Q: What does r2SCAN meta-GGA give for a neutral Te monovacancy in tetragonal Cu₃SiTe₄ (space group #121) (32-atom cell, from the pure elements)?
A: The formation energy is 2.36 eV.

Task: estimate the HSE06 hybrid DFT result for a neutral Hf monovacancy (site 2 of 2) in orthorhombic Hf₂TiVO₈ (space group #47) (36-atom cell, from the pure elements) (remark: doubtful: it includes the strain energy of another functional's geometry).
Answer: formation energy 13.88 eV

Q: What does r²SCAN+D4 give for a neutral Ag monovacancy in tetragonal AgCuPS₄ (space group #82) (35-atom cell, from the pure elements) (remark: doubtful: it includes the strain energy of another functional's geometry)?
A: The formation energy is 1.26 eV.

Q: What does r²SCAN+D4 give for a neutral Cd monovacancy (site 5 of 6) in rhombohedral Cd₆HgTe₇ (space group #160) (42-atom cell, from the pure elements) (remark: doubtful: it includes the strain energy of another functional's geometry)?
A: The formation energy is 2.97 eV.

Task: estimate the r²SCAN+D3(BJ)-ATM result for a neutral Ge monovacancy in tetragonal Ir₃Ge (space group #140) (32-atom cell, Ir-rich).
Answer: formation energy 2.83 eV

Q: What does HSE06 hybrid DFT give for a neutral Pd monovacancy (site 3 of 3) in tetragonal Sr₂CaPd₄Sb₃ (space group #115) (30-atom cell, from the pure elements) (remark: doubtful: it includes the strain energy of another functional's geometry)?
A: The formation energy is 1.19 eV.

Task: estimate the DFT (PBEsol) result for neutral N in an interstitial position in tetragonal YAg₂Si₂ (space group #139) (25-atom cell, from the pure elements).
Answer: formation energy 0.63 eV

Task: estimate the HSE06+D3(BJ) result for the neutral S self-interstitial in triclinic PVS₄ (space group #2) (36-atom cell, from the pure elements) (remark: doubtful: it includes the strain energy of another functional's geometry).
Answer: formation energy 2.24 eV

Q: What does r2SCAN meta-GGA give for a neutral F monovacancy (5-fold site) in tetragonal Cs₂ZnF₅ (space group #123) (32-atom cell, from the pure elements)?
A: The formation energy is 0.54 eV.

Q: What does HSE06 hybrid DFT give for neutral Rh on the vanadium site (site 2 of 4) in cubic V₁₅Rh (space group #221) (32-atom cell, Rh-rich) (remark: doubtful: it includes the strain energy of another functional's geometry)?
A: The formation energy is -2.33 eV.

Task: estimate the r2SCAN meta-GGA result for a neutral Au monovacancy (site 5 of 5) in tetragonal MgAu₁₄Al (space group #123) (32-atom cell, from the pure elements).
Answer: formation energy 0.47 eV

Task: estimate the HSE06 hybrid DFT result for a neutral N interstitial in KCr4O8 (space group I4/m) (26-atom cell, from the pure elements) (remark: doubtful: it includes the strain energy of another functional's geometry).
Answer: formation energy 4.10 eV